First-principles data

| crystal | symmetry | method | result |
|---|---|---|---|
| As1 N1 V2 | P6$_3$/mmc | DFT-r2SCAN | resistivity times mean free path along worst axis 17.7 ×10⁻¹⁶ Ω m² |
| Hf2 Pt9 Zn1 | P4/mmm | DFT-r2SCAN | resistivity times mean free path along worst axis 21.4 ×10⁻¹⁶ Ω m² |
| Ca3 Ga3 Pt1 Si2 | P-62m | DFT-r2SCAN | resistivity times mean free path along worst axis 32.8 ×10⁻¹⁶ Ω m² |
| Co2 Cr1 Ni1 | R-3m | DFT-r2SCAN | resistivity times mean free path along worst axis 13.1 ×10⁻¹⁶ Ω m²; spin polarisation of current -15 % |
| Zr3Ni8In | R3m | DFT-r2SCAN | resistivity times mean free path along worst axis 18.7 ×10⁻¹⁶ Ω m²; spin polarisation of current 27 % |
| La3Pd2Sn7 | Cmmm | DFT-r2SCAN | resistivity times mean free path along worst axis 53.5 ×10⁻¹⁶ Ω m² |
| Ga5 Rh4 Y2 | Fmmm | DFT-r2SCAN | resistivity times mean free path along worst axis 28.3 ×10⁻¹⁶ Ω m² |
| SrAm2Se4 | I-42d | r2SCAN+rVV10 | resistivity times mean free path along worst axis 103 ×10⁻¹⁶ Ω m²; spin polarisation of current 100 % |
| CrRh9Ir2 | P4/mmm | DFT-r2SCAN | resistivity times mean free path along worst axis 7.14 ×10⁻¹⁶ Ω m²; spin polarisation of current 34 % |
| LuPd2Si2 | I4/mmm | DFT-r2SCAN | resistivity times mean free path along worst axis 14.3 ×10⁻¹⁶ Ω m² |
| In1 Mg1 Pt2 Sr1 | I-4m2 | DFT-r2SCAN | resistivity times mean free path along worst axis 15.5 ×10⁻¹⁶ Ω m² |
| Cu10 Hf1 Sr1 | Pmmm | DFT-r2SCAN | resistivity times mean free path along worst axis 18.6 ×10⁻¹⁶ Ω m² |
| Bi1 Ir1 O8 Zn2 | Cmmm | DFT-r2SCAN | resistivity times mean free path along worst axis 164 ×10⁻¹⁶ Ω m² |
| Al1 Ga2 Nb1 | I4/mmm | DFT-r2SCAN | resistivity times mean free path along worst axis 109 ×10⁻¹⁶ Ω m² |
| C1 Sb1 Sc3 | Cmmm | DFT-r2SCAN | resistivity times mean free path along worst axis 32.3 ×10⁻¹⁶ Ω m² |
| Ga4 Sc1 | Imma | DFT-r2SCAN | resistivity times mean free path along worst axis 21.7 ×10⁻¹⁶ Ω m² |
| ZrZnAl | P63/mmc | DFT-r2SCAN | resistivity times mean free path along worst axis 30.5 ×10⁻¹⁶ Ω m² |
| B1 In2 Ir2 | Immm | DFT-r2SCAN | resistivity times mean free path along worst axis 23.4 ×10⁻¹⁶ Ω m² |
| C2 Co1 Mn1 Sc1 | I-4m2 | DFT-r2SCAN | resistivity times mean free path along worst axis 12.3 ×10⁻¹⁶ Ω m² |
| La2CuN | Cmcm | DFT-r2SCAN | resistivity times mean free path along worst axis 32.1 ×10⁻¹⁶ Ω m² |
| Al3 La5 Mg1 | P6$_3$/mcm | DFT-r2SCAN | resistivity times mean free path along worst axis 29.0 ×10⁻¹⁶ Ω m² |
| La1 Ni2 | C2/m | DFT-r2SCAN | resistivity times mean free path along worst axis 27.8 ×10⁻¹⁶ Ω m² |
| K2 S4 U1 Y1 | P2/m | r2SCAN+rVV10 | resistivity times mean free path along worst axis 403 ×10⁻¹⁶ Ω m²; spin polarisation of current 100 % |
| Ag3 Pd1 Sr3 | C2/m | DFT-r2SCAN | resistivity times mean free path along worst axis 32.1 ×10⁻¹⁶ Ω m² |